Computed values

bare Pt(111), ordered monolayer of the carboxylic acid C11H5F17O2 (R-COOH → RCOO* + ½ H2, R = 1H,1H,2H,2H-perfluorodecyl), 2.5 molecules per nm², 1 per cell
functional: optB88-vdW on rev-vdW-DF2 geometries
remark: not checked against measurements
grafting energy per molecule from the vapour onto the ungrafted surface (favourable when negative): -1.33 eV

hydroxylated rutile SnO2(110), with 4.7 terminal OH and 4.7 bridging OH per nm², ordered monolayer of the silanetriol C12H28O3Si (O-H* + R-Si(OH)3 → O-Si(OH)2R* + H2O, R = dodecyl), 3.11 molecules/nm², 2 per cell
functional: r2SCAN+rVV10 on rev-vdW-DF2 geometries
remark: not checked against measurements; sensitive to the slab's thickness; the silanes aren't cross-linked
grafting energy per molecule from the vapour onto the ungrafted surface (favourable when negative): -1.47 eV

bare rutile TiO₂(110), ordered monolayer of the amine C10H6F17N (R-NH2 → RNH2*, R = 1H,1H,2H,2H-perfluorodecyl), 2.09 molecules/nm², 2 per cell
functional: BEEF-vdW on rev-vdW-DF2 geometries
remark: not checked against measurements; sensitive to the slab's thickness
grafting energy per molecule from the vapour onto the ungrafted surface (favourable when negative): -1.80 eV

bare Pd(111), ordered monolayer of the carboxylic acid C7H6O2 (R-COOH → RCOO* + ½ H2, R = phenyl), 5.09 molecules per nm², 2 per cell
functional: optB88-vdW on rev-vdW-DF2 geometries
remark: not checked against measurements; r2SCAN+rVV10's magnetism here may be an artefact; without spin, though the layer may be magnetic
grafting energy per molecule from the vapour onto the ungrafted surface (favourable when negative): -0.88 eV

bare tetragonal SrTiO3(001), SrO-ended, ordered monolayer of the alcohol C12H26O (R-OH → RO* + H*, R = dodecyl, H* on a surface anion), 4.95 molecules/nm², 3 per cell
functional: rev-vdW-DF2
remark: not checked against measurements
grafting energy per molecule from the vapour onto the ungrafted surface (favourable when negative): -2.15 eV
SAM formation energy per area vs the unfunctionalized surface and gas-phase precursor (favorable when negative): -10.7 eV/nm²

bare (101̄0) surface of GaN, ordered monolayer of the phosphonic acid C11H25O3P (R-PO(OH)2 → RPO3H* + H*, R = undecyl, H* on a surface anion), 4.06 molecules/nm², 2 per cell
functional: optB88-vdW on rev-vdW-DF2 geometries
remark: not checked against measurements; protons moved, so the layer isn't quite the equation's product
grafting energy per molecule from the vapour onto the ungrafted surface (favourable when negative): -5.64 eV

bare Al(111), ordered monolayer of the carboxylic acid C3H6O2 (R-COOH → RCOO* + ½ H2, R = ethyl), 3.63 molecules per nm², 1 per cell
functional: rev-vdW-DF2
remark: not checked against measurements; a thicker slab binds a little more weakly
grafting energy per molecule from the vapour onto the ungrafted surface (favourable when negative): -1.89 eV
SAM formation energy per area vs the unfunctionalized surface and gas-phase precursor (favorable when negative): -6.9 eV/nm²

bare Rh(111), ordered monolayer of the phosphonic acid C11H25O3P (R-PO(OH)2 → RPO3H* + ½ H2, R = undecyl), 4.02 molecules per nm², 1 per cell
functional: BEEF-vdW on rev-vdW-DF2 geometries
remark: not checked against measurements
grafting energy per molecule from the vapour onto the ungrafted surface (favourable when negative): -1.72 eV
substrate work function before coating: 5.37 eV

bare Ir(111) surface, ordered monolayer of the phosphonic acid C12H11O3P (R-PO(OH)2 → RPO3H* + ½ H2, R = biphenyl-4-yl), 4.49 molecules/nm², 2 per cell
functional: BEEF-vdW on rev-vdW-DF2 geometries
remark: not checked against measurements; a thicker slab probably binds a little more strongly
grafting energy per molecule from the vapour onto the ungrafted surface (favourable when negative): -1.04 eV

bare Ta(110) surface, ordered monolayer of the carboxylic acid C3H6O2 (R-COOH → RCOO* + ½ H2, R = ethyl), 4.35 molecules/nm², 1 per cell
functional: rev-vdW-DF2
remark: not checked against measurements; a carboxylate has bent over, and binds through its carbon too
grafting energy per molecule from the vapour onto the ungrafted surface (favourable when negative): -3.41 eV
SAM formation energy per area vs the unfunctionalized surface and gas-phase precursor (favorable when negative): -14.8 eV/nm²

bare Ag(111), ordered monolayer of the carboxylic acid C7H5F9O2 (R-COOH → RCOO* + ½ H2, R = 1H,1H,2H,2H-perfluorohexyl), 2.32 molecules per nm², 1 per cell
functional: rev-vdW-DF2
remark: not checked against measurements
grafting energy per molecule from the vapour onto the ungrafted surface (favourable when negative): -0.62 eV
SAM formation energy per area vs the unfunctionalized surface and gas-phase precursor (favorable when negative): -1.4 eV/nm²
substrate work function before coating: 4.78 eV

bare Co(0001) surface, ordered monolayer of the thiol C12H26S (R-SH → RS* + ½ H2, R = dodecyl), 5.44 molecules/nm², 2 per cell
functional: optB88-vdW on rev-vdW-DF2 geometries
remark: not checked against measurements
grafting energy per molecule from the vapour onto the ungrafted surface (favourable when negative): -3.03 eV

4H-SiC(0001), with one OH on each top Si atom, ordered monolayer of the aminosilane C12H29NSi (O-H* + R-SiMe2(NMe2) → O-SiMe2R* + HNMe2, R = octyl), 2.04 molecules/nm², 1 per cell
functional: optB88-vdW on rev-vdW-DF2 geometries
remark: not checked against measurements; on the hexagonally stacked one of this polytype's two terraces
grafting energy per molecule from the vapour onto the ungrafted surface (favourable when negative): -1.18 eV

bare Au(111) surface, ordered monolayer of the phosphonic acid C7H9O3P (R-PO(OH)2 → RPO3H* + ½ H2, R = benzyl), 3.92 molecules/nm², 2 per cell
functional: rev-vdW-DF2
remark: not checked against measurements; without the herringbone reconstruction
grafting energy per molecule from the vapour onto the ungrafted surface (favourable when negative): -0.74 eV
SAM formation energy per area vs the unfunctionalized surface and gas-phase precursor (favorable when negative): -2.9 eV/nm²
substrate work function before coating: 5.49 eV

bare Ni(111), ordered monolayer of the amine C8H19N (R-NH2 → RNH2*, R = octyl), 3.85 molecules per nm², 1 per cell
functional: rev-vdW-DF2
remark: not checked against measurements
grafting energy per molecule from the vapour onto the ungrafted surface (favourable when negative): -1.46 eV
SAM formation energy per area vs the unfunctionalized surface and gas-phase precursor (favorable when negative): -5.6 eV/nm²
substrate work function before coating: 5.37 eV